Relaxed structures from a DFT study of these cases:
- C on Ga's site with added H near the interface of Al2O3 on GaN(0001)
- C on Ga's site near the interface of Al2O3 on GaN(0001)

They can include metastable forms and reference structures, such as a clean host or a free molecule. Learned potentials proposed many of the starting structures, and made any amorphous part.

A periodic cell (Al52CGa74H5N75O79), relaxed in HSE06:
286
Lattice="11.4785 0 0 -0.4415 11.47 0 -0.3313 -0.3754 23.6772" pbc="T T T"
N 8.754 2.446 0.127
N 2.546 3.978 0.068
N 10.962 4.772 0.132
N 7.891 5.492 0.06
N 0.806 10.068 0.061
N 6.552 0.163 0.249
N 0.345 1.661 0.224
N 4.777 6.247 0.161
N 6.987 8.549 0.172
N 3.918 9.363 0.193
N 1.707 7.042 0.251
N 10.07 7.824 0.31
N 9.172 10.875 0.312
Ga 5.168 1.471 0.688
Ga 2.171 2.175 0.711
Ga 7.372 3.734 0.687
Ga 10.489 2.995 0.784
Ga 4.327 4.456 0.75
Ga 1.245 5.214 0.785
Ga 9.604 6.005 0.834
Ga 6.578 6.74 0.779
Ga 3.512 7.557 0.802
Ga 5.683 9.817 0.839
Ga 2.548 10.605 0.773
Ga 10.985 11.309 0.843
Ga 8.311 0.722 0.865
Ga 0.372 8.331 0.856
Ga 8.712 9.066 0.92
N 5.18 1.426 2.681
N 2.122 2.166 2.678
N 10.514 2.956 2.736
N 7.415 3.736 2.691
N 4.325 4.474 2.711
N 1.249 5.202 2.704
N 6.568 6.78 2.735
N 3.499 7.545 2.718
N 8.291 0.69 2.79
N 9.658 6.043 2.805
N 0.413 8.275 2.794
N 5.666 9.845 2.776
N 2.516 10.578 2.76
N 10.974 11.33 2.798
N 8.767 9.072 2.858
Ga 5.654 3.205 3.339
Ga 6.509 0.177 3.376
Ga 3.425 0.897 3.36
Ga 0.366 1.676 3.372
Ga 8.736 2.485 3.38
Ga 2.57 3.942 3.364
Ga 10.977 4.739 3.387
Ga 7.88 5.509 3.378
Ga 4.799 6.255 3.361
Ga 1.76 6.959 3.382
Ga 6.978 8.558 3.416
Ga 3.881 9.324 3.372
Ga 9.175 10.887 3.423
Ga 10.146 7.828 3.471
Ga 0.776 10.024 3.485
N 1.972 6.74 5.206
N 6.495 0.179 5.323
N 3.377 0.828 5.321
N 0.336 1.666 5.331
N 8.74 2.491 5.334
N 5.665 3.202 5.3
N 2.587 3.859 5.314
N 10.978 4.753 5.339
N 7.952 5.567 5.331
N 4.88 6.247 5.307
N 3.859 9.318 5.322
N 6.989 8.598 5.359
N 9.129 10.933 5.363
N 10.252 8.03 5.518
N 0.569 9.909 5.523
H 0.835 7.854 5.732
Ga 5.151 1.425 5.947
Ga 4.329 4.484 5.907
Ga 1.297 5.189 5.946
Ga 3.5 7.495 5.912
Ga 11.313 -0.071 6.033
Ga 8.244 0.722 5.974
Ga 2.102 2.136 5.987
Ga 10.51 2.974 5.98
Ga 7.426 3.773 5.951
Ga 9.724 6.086 5.991
Ga 6.591 6.798 5.964
Ga 8.726 9.167 6.014
Ga 5.619 9.866 5.959
Ga 2.483 10.511 5.999
C 0.098 8.559 6.096
N 0.213 8.441 7.648
N 8.25 0.709 7.926
N 5.141 1.465 7.894
N 2.071 2.208 7.945
N 10.495 2.982 7.94
N 7.395 3.772 7.901
N 4.297 4.524 7.857
N 1.196 5.271 7.926
N 9.602 6.059 7.921
N 6.527 6.837 7.906
N 3.411 7.59 7.869
N 8.703 9.148 7.949
N 5.596 9.903 7.905
N 2.492 10.63 7.929
N 11.344 -0.04 7.973
Ga 1.618 7.105 8.404
Ga 8.714 2.487 8.543
Ga 5.614 3.251 8.496
Ga 2.556 3.998 8.526
Ga 4.744 6.31 8.475
Ga 10.014 7.846 8.532
Ga 6.931 8.641 8.527
Ga 3.834 9.369 8.53
Ga 6.475 0.223 8.558
Ga 3.395 0.94 8.581
Ga 0.321 1.709 8.641
Ga 10.894 4.775 8.568
Ga 7.83 5.554 8.556
Ga 0.73 10.128 8.561
Ga 9.141 10.928 8.604
N 5.609 3.273 10.426
N 4.753 6.336 10.399
N 1.646 7.075 10.441
N 6.456 0.27 10.505
N 3.371 0.944 10.534
N 8.719 2.485 10.478
N 2.577 4.003 10.487
N 10.853 4.771 10.539
N 7.792 5.56 10.516
N 10.051 7.792 10.488
N 6.955 8.692 10.454
N 3.824 9.394 10.466
N 0.763 10.033 10.527
N 9.181 10.919 10.543
N 0.32 1.661 10.631
Ga 7.368 3.746 11.049
Ga 1.202 5.26 10.957
Ga 3.446 7.601 11.04
Ga 10.454 2.96 11.143
Ga 4.353 4.574 11.063
Ga 6.48 6.892 11.061
Ga 8.745 9.133 11.078
Ga 5.596 9.945 11.064
Ga 8.245 0.707 11.177
Ga 5.118 1.541 11.166
Ga 2.1 2.243 11.189
Ga 9.517 6.053 11.246
Ga 0.313 8.258 11.216
Ga 2.505 10.627 11.183
Ga -0.094 -0.18 11.283
H 8.269 0.679 12.716
O 1.092 5.064 12.798
O 6.555 7.406 12.825
O 4.772 1.948 12.946
O 7.299 3.39 12.872
O 4.743 4.784 12.914
O 3.846 7.519 12.852
O 9.063 8.962 12.902
O 5.292 10.02 12.875
O 1.837 2.488 13.028
O 10.389 3.03 13.075
O 9.021 6.157 13.115
O 0.218 7.862 13.124
O -0.257 10.706 13.072
O 2.528 10.842 13.07
Al 8.117 7.684 13.646
Al 5.591 3.316 13.746
Al 0.515 3.616 13.772
Al 5.263 8.408 13.792
Al 8.714 2.918 13.879
Al 4.014 6.094 13.893
Al 0.834 6.396 13.916
Al 4.128 10.928 13.947
Al 10.557 9.201 14.052
Al 1.115 11.124 14.289
Al 2.849 2.397 14.503
O 8.662 1.346 14.747
O 2.419 6.207 14.748
O -0.285 5.247 14.81
O 6.96 8.637 14.84
Al 9.335 5.757 14.896
O 5.544 0.476 15.009
O 4.124 3.584 15.003
O 5.066 6.891 15.036
O 4.226 9.44 14.969
O 9.647 7.636 15.091
O 3.068 0.736 15.189
O 0.425 0.777 15.168
O 6.66 2.984 15.22
O 8.97 4.042 15.167
O 0.701 9.614 15.22
O 9.442 10.255 15.194
O 1.358 3.142 15.339
Al 10.149 0.51 15.36
Al 7.032 1.18 15.585
O 7.515 5.955 15.645
Al 7.968 9.644 15.924
Al 6.493 7.336 16.104
Al 7.467 4.233 16.282
Al 4.516 0.842 16.498
Al 2.419 6.488 16.501
O 7.272 11.1 16.546
Al 0.632 1.978 16.626
Al -0.163 5.07 16.618
Al 4.349 3.955 16.729
Al 4.065 9.159 16.657
O 10.335 1.454 16.827
O 2.583 8.214 16.836
O 9.726 5.83 16.944
O 0.746 6.497 16.894
Al 0.971 9.089 16.88
Al 9.615 7.613 17.018
O 7.969 8.281 17.066
O 6.163 1.434 17.203
O 3.825 2.36 17.291
O 5.325 8.055 17.344
O 5.927 4.517 17.372
O 3.236 5.216 17.41
O 10.763 8.904 17.433
O 0.005 3.563 17.499
O 3.985 10.753 17.46
O 8.516 3.82 17.763
Al 9.567 2.455 18.024
Al 7.16 0.358 18.07
O 1.506 1.389 18.11
O 1.549 9.846 18.469
Al 9.07 5.358 18.691
O 8.508 1.177 18.754
Al 3.32 2.319 18.983
O 9.7 7.212 18.99
Al 5.078 7.683 19.064
Al 10.282 9.31 19.117
Al 1.539 -0.023 19.201
Al 5.904 4.636 19.201
O 5.917 10.793 19.249
O -0.624 11.024 19.319
Al 0.318 3.471 19.377
O 2.147 3.671 19.355
O 10.714 4.959 19.439
Al 2.936 5.321 19.376
O 4.659 6.013 19.423
O 3.747 8.812 19.422
O 8.692 10.116 19.375
Al 4.097 10.65 19.358
O 10.568 2.2 19.498
O 1.678 6.641 19.463
O 3.392 0.595 19.595
Al 9.868 0.503 19.691
O 4.823 3.27 19.679
O 7.548 5.2 19.707
Al 1.941 8.446 19.652
Al -0.198 6.662 19.814
Al 7.121 9.694 19.886
O 6.495 8.106 19.95
O 0.111 8.496 20.083
O 1.588 -0.29 21.146
O 0.546 3.628 21.308
O 3.065 5.125 21.301
O 3.983 10.617 21.322
O 9.333 0.623 21.427
O 6.747 2.082 21.356
O 5.827 4.764 21.537
O 2.043 8.648 21.473
O 3.421 2.268 21.551
Al 5.257 2.933 21.567
O 8.972 3.848 21.591
O 10.779 6.308 21.557
Al 3.169 0.442 21.69
Al 7.62 5.125 21.659
O 8.03 6.918 21.739
O 7.257 9.755 21.654
O 4.84 7.641 21.758
O 10.043 9.255 21.766
Al 0.485 9.587 21.782
Al 8.356 2.127 21.918
Al 2.25 3.63 21.857
Al 10.615 4.511 21.927
Al 6.643 8.068 21.906
Al 4.498 5.887 21.98
Al 3.669 9.002 22.014
Al 9.64 7.518 22.161
Al 8.782 10.47 22.165
H 6.255 -0.241 22.908
H -0.017 1.247 22.883
H 1.361 6.705 22.911
N 3.102 0.489 23.67
N 5.278 2.85 23.662

A periodic cell (Al52CGa74H4N75O79, charge +1), relaxed in r2SCAN:
285
Lattice="11.4785 0 0 -0.4415 11.47 0 -0.3313 -0.3754 23.6772" pbc="T T T"
N 0.801 10.109 0.032
N 8.739 2.467 0.12
N 2.522 4.029 0.099
N 7.867 5.515 0.072
N 6.539 0.18 0.242
N 0.338 1.706 0.189
N 10.954 4.806 0.154
N 4.741 6.285 0.203
N 6.977 8.563 0.18
N 3.907 9.369 0.21
N 1.683 7.078 0.269
N 10.052 7.843 0.304
N 9.156 10.89 0.3
Ga 5.162 1.498 0.673
Ga 2.16 2.211 0.702
Ga 7.356 3.751 0.682
Ga 2.55 10.647 0.746
Ga 10.474 3.019 0.771
Ga 4.312 4.481 0.765
Ga 1.224 5.266 0.827
Ga 9.579 6.027 0.83
Ga 6.553 6.763 0.793
Ga 0.348 8.387 0.819
Ga 5.675 9.835 0.837
Ga 10.972 11.354 0.794
Ga 8.302 0.739 0.853
Ga 3.468 7.587 0.852
Ga 8.701 9.086 0.915
N 5.196 1.461 2.668
N 2.113 2.231 2.677
N 10.499 2.985 2.724
N 7.403 3.749 2.69
N 4.304 4.51 2.733
N 2.557 10.649 2.704
N 10.958 11.398 2.73
N 8.293 0.696 2.784
N 1.218 5.31 2.794
N 9.625 6.055 2.808
N 6.516 6.802 2.762
N 3.39 7.576 2.818
N 0.366 8.386 2.752
N 5.664 9.856 2.78
N 8.768 9.076 2.868
Ga 3.438 0.961 3.339
Ga 5.642 3.233 3.336
Ga 6.51 0.197 3.367
Ga 0.356 1.711 3.356
Ga 8.725 2.491 3.37
Ga 2.544 4.001 3.363
Ga 10.933 4.747 3.393
Ga 7.838 5.519 3.367
Ga 4.74 6.293 3.377
Ga 1.601 7.107 3.43
Ga 10.148 7.826 3.424
Ga 6.978 8.575 3.423
Ga 3.871 9.383 3.374
Ga 0.811 10.156 3.439
Ga 9.198 10.9 3.397
N 6.521 0.182 5.318
N 3.441 0.974 5.298
N 0.345 1.711 5.313
N 8.727 2.466 5.33
N 5.641 3.253 5.301
N 2.519 4.032 5.327
N 10.918 4.72 5.349
N 7.851 5.55 5.327
N 4.685 6.332 5.336
N 3.877 9.366 5.325
N 0.811 10.152 5.325
N 9.204 10.879 5.345
N 7.046 8.58 5.37
N 1.341 7.211 5.511
N 10.426 7.809 5.51
Ga 5.193 1.459 5.947
Ga 4.304 4.515 5.937
Ga 2.523 10.642 5.935
Ga 8.291 0.671 5.961
Ga 2.099 2.206 5.964
Ga 10.494 2.926 5.987
Ga 7.404 3.74 5.959
Ga 1.164 5.211 6.026
Ga 9.613 5.96 6.003
Ga 6.505 6.812 5.963
Ga 3.363 7.635 5.986
Ga 8.831 9.115 6.011
Ga 5.66 9.868 5.958
Ga -0.486 11.363 5.954
C 0.233 7.881 6.134
N 0.299 8.139 7.542
N -0.085 -0.125 7.92
N 8.287 0.65 7.912
N 5.17 1.435 7.893
N 2.089 2.179 7.925
N 10.508 2.92 7.945
N 7.404 3.721 7.906
N 4.303 4.497 7.875
N 9.585 5.974 7.925
N 6.526 6.801 7.9
N 3.41 7.564 7.905
N 8.766 9.073 7.931
N 5.632 9.867 7.9
N 2.536 10.604 7.894
N 1.198 5.213 7.966
Ga 5.624 3.215 8.512
Ga 4.757 6.282 8.493
Ga 1.677 7.005 8.518
Ga 10.032 7.746 8.532
Ga 6.965 8.602 8.519
Ga 3.866 9.358 8.537
Ga 0.792 10.077 8.495
Ga 6.506 0.19 8.559
Ga 3.419 0.914 8.571
Ga 0.347 1.642 8.623
Ga 8.725 2.429 8.551
Ga 2.573 3.944 8.551
Ga 10.885 4.704 8.604
Ga 7.811 5.503 8.571
Ga 9.189 10.873 8.577
N 5.621 3.236 10.435
N 4.766 6.304 10.408
N 6.981 8.651 10.443
N 6.479 0.237 10.502
N 3.389 0.904 10.522
N 8.733 2.432 10.485
N 2.593 3.957 10.5
N 7.8 5.519 10.523
N 1.674 7.016 10.49
N 10.079 7.735 10.476
N 3.85 9.358 10.465
N 0.786 9.963 10.47
N 9.207 10.869 10.511
N 0.34 1.607 10.612
N 10.866 4.718 10.56
Ga 1.216 5.199 10.992
Ga 7.384 3.7 11.055
Ga 4.369 4.54 11.076
Ga 6.494 6.856 11.075
Ga 3.474 7.575 11.069
Ga 8.77 9.09 11.067
Ga 5.624 9.913 11.07
Ga 8.27 0.648 11.186
Ga 5.133 1.502 11.173
Ga 2.116 2.19 11.194
Ga 10.47 2.897 11.153
Ga 0.33 8.213 11.229
Ga 2.523 10.584 11.17
Ga 9.528 6.004 11.267
Ga -0.512 11.235 11.256
H 8.308 0.57 12.716
O 1.116 5.025 12.822
O 6.562 7.388 12.829
O 4.762 1.93 12.948
O 7.313 3.348 12.872
O 4.776 4.775 12.911
O 3.856 7.504 12.871
O 9.079 8.929 12.887
O 5.304 10.01 12.874
O 1.835 2.441 13.023
O -0.236 10.666 13.041
O 2.534 10.815 13.047
O 10.401 2.996 13.079
O 9.029 6.126 13.117
O 0.228 7.829 13.12
Al 5.604 3.299 13.749
Al 8.124 7.665 13.653
Al 0.524 3.582 13.787
Al 5.271 8.403 13.805
Al 8.73 2.902 13.888
Al 4.03 6.07 13.908
Al 0.849 6.371 13.93
Al 4.129 10.931 13.947
Al 10.564 9.176 14.054
Al 1.125 11.105 14.274
Al 2.87 2.372 14.487
O 8.667 1.329 14.743
O -0.275 5.226 14.82
O 2.433 6.19 14.756
O 6.962 8.632 14.838
Al 9.349 5.739 14.904
O 5.562 0.47 15.008
O 4.128 3.581 14.985
O 4.229 9.439 14.968
O 5.074 6.876 15.05
O 9.659 7.625 15.082
O 3.09 0.702 15.164
O 0.433 0.756 15.159
O 6.665 2.977 15.222
O 8.982 4.024 15.176
O 0.704 9.591 15.204
O 9.441 10.243 15.181
O 1.385 3.117 15.339
Al 10.156 0.497 15.362
Al 7.044 1.175 15.592
O 7.528 5.951 15.629
Al 7.964 9.646 15.927
Al 6.5 7.328 16.114
Al 7.466 4.229 16.28
Al 4.528 0.84 16.499
Al 2.428 6.498 16.503
Al 0.642 1.977 16.623
Al -0.153 5.083 16.633
O 7.279 11.101 16.562
Al 4.34 3.962 16.713
Al 4.073 9.17 16.661
O 10.343 1.456 16.825
O 2.597 8.221 16.842
O 9.73 5.834 16.948
O 0.744 6.531 16.877
Al 0.974 9.081 16.875
Al 9.622 7.618 17.015
O 7.972 8.274 17.064
O 6.165 1.444 17.208
O 3.822 2.362 17.269
O 5.334 8.066 17.344
O 5.921 4.532 17.351
O 3.223 5.211 17.407
O 10.76 8.918 17.425
O 0.016 3.569 17.499
O 3.988 10.762 17.466
O 8.509 3.827 17.767
Al 9.569 2.464 18.02
Al 7.16 0.37 18.083
O 1.527 1.394 18.105
O 1.553 9.854 18.463
Al 9.059 5.368 18.694
O 8.507 1.196 18.759
Al 3.292 2.323 18.955
O 9.695 7.23 18.996
Al 5.075 7.688 19.06
Al 10.27 9.317 19.109
Al 1.536 -0.02 19.197
Al 5.89 4.647 19.176
O 5.913 10.807 19.262
O -0.629 11.033 19.305
Al 0.311 3.489 19.387
O 2.136 3.683 19.358
O 10.708 4.974 19.441
Al 2.932 5.328 19.378
O 4.65 6.02 19.412
O 3.749 8.822 19.43
O 8.682 10.129 19.37
Al 4.099 10.662 19.368
O 10.573 2.21 19.499
O 1.672 6.649 19.456
O 3.401 0.614 19.609
Al 1.944 8.454 19.65
Al 9.868 0.515 19.69
O 4.805 3.288 19.668
O 7.53 5.209 19.707
Al -0.199 6.678 19.819
Al 7.113 9.695 19.881
O 6.494 8.103 19.95
O 0.11 8.514 20.08
O 1.583 -0.272 21.134
O 0.533 3.644 21.324
O 3.047 5.153 21.315
O 3.979 10.629 21.339
O 9.324 0.639 21.424
O 6.729 2.106 21.354
O 2.039 8.654 21.476
O 3.405 2.305 21.567
Al 5.234 2.96 21.551
O 8.963 3.872 21.6
O 5.801 4.789 21.563
O 10.78 6.328 21.564
Al 3.166 0.472 21.673
Al 7.599 5.141 21.65
O 8.019 6.926 21.74
O 7.239 9.765 21.653
O 4.833 7.652 21.77
O 10.027 9.27 21.755
Al 0.477 9.603 21.76
Al 8.345 2.144 21.906
Al 2.233 3.661 21.877
Al 10.608 4.534 21.94
Al 6.632 8.077 21.904
Al 4.474 5.91 22.012
Al 3.662 9.011 22.024
Al 9.627 7.535 22.151
Al 8.764 10.484 22.154
H -0.012 1.313 22.845
H 6.242 -0.231 22.897
H 1.364 6.719 22.925
N 3.094 0.529 23.654
N 5.261 2.883 23.666

A periodic cell (Al52CGa74H4N75O79, charge -1), relaxed in r2SCAN:
285
Lattice="11.4785 0 0 -0.4415 11.47 0 -0.3313 -0.3754 23.6772" pbc="T T T"
N 7.889 5.493 0.048
N 0.807 10.071 0.044
N 8.751 2.449 0.112
N 2.541 3.985 0.071
N 10.961 4.778 0.131
N 6.551 0.166 0.236
N 0.344 1.664 0.208
N 4.772 6.25 0.159
N 1.707 7.042 0.237
N 6.986 8.549 0.163
N 3.917 9.363 0.196
N 10.067 7.825 0.297
N 9.172 10.877 0.307
Ga 5.167 1.474 0.686
Ga 2.169 2.178 0.71
Ga 7.37 3.735 0.686
Ga 10.486 2.997 0.778
Ga 4.327 4.456 0.752
Ga 1.243 5.222 0.798
Ga 9.6 6.008 0.835
Ga 6.575 6.741 0.78
Ga 3.505 7.558 0.814
Ga 0.372 8.332 0.835
Ga 5.684 9.821 0.837
Ga 2.546 10.607 0.775
Ga 10.986 11.311 0.837
Ga 8.31 0.725 0.861
Ga 8.71 9.067 0.92
N 5.179 1.427 2.674
N 2.121 2.173 2.672
N 10.509 2.958 2.725
N 7.412 3.738 2.685
N 4.322 4.476 2.707
N 1.245 5.221 2.718
N 6.559 6.779 2.731
N 3.479 7.547 2.73
N 8.291 0.69 2.784
N 9.653 6.046 2.802
N 0.407 8.281 2.76
N 5.665 9.848 2.769
N 2.514 10.58 2.757
N 10.976 11.33 2.79
N 8.767 9.069 2.855
Ga 5.651 3.206 3.342
Ga 6.508 0.179 3.378
Ga 3.422 0.902 3.363
Ga 0.364 1.68 3.369
Ga 8.733 2.484 3.381
Ga 2.565 3.95 3.365
Ga 10.97 4.737 3.391
Ga 7.875 5.511 3.383
Ga 4.788 6.258 3.365
Ga 1.731 6.986 3.422
Ga 6.974 8.557 3.416
Ga 3.882 9.329 3.377
Ga 9.177 10.886 3.422
Ga 10.156 7.828 3.462
Ga 0.776 10.014 3.474
N 6.498 0.179 5.323
N 3.37 0.833 5.321
N 0.337 1.678 5.32
N 8.736 2.486 5.333
N 5.658 3.206 5.301
N 2.572 3.898 5.315
N 10.966 4.751 5.338
N 7.943 5.572 5.334
N 4.838 6.258 5.31
N 1.822 6.882 5.276
N 3.859 9.327 5.322
N 6.974 8.594 5.353
N 9.147 10.914 5.36
N 10.348 7.991 5.501
N 0.614 9.806 5.505
Ga 4.322 4.488 5.915
Ga 1.273 5.239 5.944
Ga 3.446 7.515 5.913
Ga 11.343 -0.084 6.014
Ga 8.254 0.71 5.979
Ga 5.15 1.425 5.951
Ga 2.098 2.155 5.983
Ga 10.506 2.972 5.982
Ga 7.423 3.77 5.957
Ga 9.724 6.081 5.999
Ga 6.568 6.799 5.963
Ga 8.736 9.139 5.998
Ga 5.618 9.867 5.964
Ga 2.486 10.508 6.008
C 0.091 8.559 6.1
N 0.263 8.388 7.562
N 8.253 0.699 7.932
N 5.141 1.461 7.899
N 2.071 2.207 7.944
N 10.493 2.976 7.942
N 7.395 3.766 7.909
N 4.298 4.521 7.865
N 1.193 5.264 7.928
N 9.602 6.057 7.928
N 6.524 6.833 7.908
N 3.415 7.59 7.873
N 8.717 9.135 7.935
N 5.598 9.9 7.912
N 2.49 10.624 7.936
N 11.352 -0.06 7.957
Ga 1.632 7.087 8.391
Ga 5.613 3.245 8.505
Ga 2.554 3.994 8.525
Ga 4.744 6.309 8.476
Ga 10.04 7.847 8.535
Ga 6.941 8.638 8.523
Ga 3.836 9.368 8.537
Ga 6.476 0.221 8.569
Ga 3.393 0.936 8.582
Ga 0.32 1.695 8.632
Ga 8.714 2.476 8.551
Ga 10.891 4.767 8.573
Ga 7.83 5.552 8.559
Ga 0.724 10.099 8.562
Ga 9.151 10.915 8.602
N 5.607 3.265 10.442
N 4.749 6.336 10.402
N 1.644 7.07 10.436
N 6.449 0.272 10.522
N 3.373 0.938 10.539
N 8.716 2.474 10.492
N 2.578 3.998 10.489
N 10.852 4.761 10.548
N 7.79 5.554 10.523
N 10.052 7.779 10.502
N 6.959 8.687 10.456
N 3.829 9.389 10.476
N 0.767 10.026 10.54
N 9.179 10.916 10.549
N 0.318 1.65 10.626
Ga 1.201 5.255 10.955
Ga 3.44 7.599 11.045
Ga 10.457 2.948 11.141
Ga 7.369 3.741 11.053
Ga 4.35 4.575 11.061
Ga 6.477 6.888 11.058
Ga 8.75 9.128 11.079
Ga 5.6 9.941 11.067
Ga 8.243 0.695 11.193
Ga 5.104 1.541 11.187
Ga 2.094 2.235 11.175
Ga 0.314 8.253 11.219
Ga 2.505 10.62 11.187
Ga 9.518 6.043 11.256
Ga -0.535 11.283 11.287
H 8.246 0.655 12.728
O 1.111 5.056 12.803
O 6.538 7.398 12.829
O 7.301 3.382 12.882
O 4.761 4.799 12.908
O 3.829 7.515 12.865
O 9.053 8.959 12.912
O 5.296 10.015 12.884
O 4.72 1.981 12.979
O 1.835 2.47 13.016
O 10.399 3.021 13.085
O 9.004 6.146 13.132
O 0.214 7.86 13.137
O -0.265 10.698 13.084
O 2.532 10.84 13.077
Al 8.101 7.678 13.64
Al 5.601 3.341 13.751
Al 0.533 3.602 13.771
Al 5.252 8.4 13.793
Al 8.73 2.917 13.879
Al 4.004 6.082 13.902
Al 0.835 6.392 13.915
Al 4.129 10.921 13.955
Al 10.552 9.191 14.054
Al 1.118 11.124 14.281
Al 2.901 2.393 14.454
O 8.666 1.349 14.757
O -0.283 5.247 14.817
O 2.411 6.206 14.763
O 6.954 8.631 14.847
Al 9.337 5.755 14.9
O 5.557 0.473 15.006
O 4.128 3.625 14.997
O 5.058 6.879 15.048
O 4.22 9.434 14.976
O 9.66 7.635 15.101
O 3.086 0.739 15.189
O 0.434 0.78 15.161
O 6.65 2.986 15.233
O 8.974 4.036 15.177
O 0.714 9.62 15.226
O 9.441 10.251 15.205
O 1.393 3.138 15.331
Al 10.158 0.506 15.357
Al 7.037 1.184 15.59
O 7.514 5.951 15.648
Al 7.961 9.644 15.932
Al 6.488 7.328 16.111
Al 7.465 4.23 16.289
Al 4.517 0.847 16.496
Al 2.413 6.492 16.512
Al 0.653 1.98 16.61
Al -0.165 5.07 16.622
O 7.266 11.098 16.557
Al 4.348 3.97 16.726
Al 4.064 9.162 16.666
O 10.348 1.443 16.83
O 0.742 6.494 16.924
O 2.583 8.216 16.852
Al 0.977 9.108 16.886
O 9.723 5.833 16.951
Al 9.623 7.62 17.016
O 7.971 8.278 17.074
O 6.162 1.443 17.21
O 3.829 2.371 17.28
O 5.327 8.058 17.346
O 5.927 4.528 17.376
O 3.236 5.223 17.417
O 10.77 8.913 17.435
O 0.005 3.556 17.49
O 3.988 10.76 17.46
O 8.516 3.818 17.767
Al 9.578 2.457 18.017
Al 7.161 0.368 18.078
O 1.52 1.387 18.099
O 1.562 9.859 18.472
Al 9.068 5.364 18.69
O 8.511 1.189 18.755
Al 3.316 2.32 18.97
O 9.703 7.229 18.998
Al 5.082 7.681 19.064
Al 10.275 9.305 19.121
Al 1.541 -0.017 19.202
Al 5.904 4.638 19.207
O 2.145 3.675 19.342
O 5.917 10.8 19.256
O -0.622 11.022 19.314
Al 0.32 3.477 19.377
O 10.72 4.966 19.425
Al 2.938 5.321 19.376
O 4.66 6.015 19.426
O 3.754 8.816 19.417
O 8.687 10.124 19.353
Al 4.1 10.657 19.362
O 10.579 2.2 19.496
O 1.687 6.643 19.468
O 3.4 0.603 19.595
Al 9.873 0.504 19.684
O 4.818 3.269 19.674
O 7.549 5.21 19.704
Al 1.951 8.449 19.651
Al -0.188 6.667 19.811
O 6.506 8.101 19.941
Al 7.122 9.693 19.877
O 0.123 8.502 20.078
O 1.588 -0.283 21.14
O 6.746 2.077 21.334
O 0.546 3.633 21.304
O 3.062 5.125 21.299
O 3.987 10.62 21.324
O 9.336 0.624 21.418
O 5.825 4.766 21.527
O 2.051 8.652 21.47
O 3.414 2.274 21.551
Al 5.254 2.929 21.564
O 8.975 3.85 21.577
O 10.786 6.31 21.551
O 7.256 9.759 21.646
Al 3.171 0.449 21.693
Al 7.621 5.129 21.659
O 8.032 6.921 21.728
O 4.841 7.644 21.749
O 10.037 9.259 21.745
Al 0.487 9.589 21.775
Al 8.357 2.127 21.905
Al 2.246 3.634 21.868
Al 10.617 4.514 21.933
Al 6.644 8.07 21.904
Al 4.495 5.89 21.981
Al 3.674 9.005 22.023
Al 9.641 7.521 22.152
Al 8.78 10.475 22.165
H 6.253 -0.235 22.892
H -0.015 1.249 22.864
H 1.372 6.695 22.894
N 5.277 2.853 23.646
N 3.101 0.49 23.663
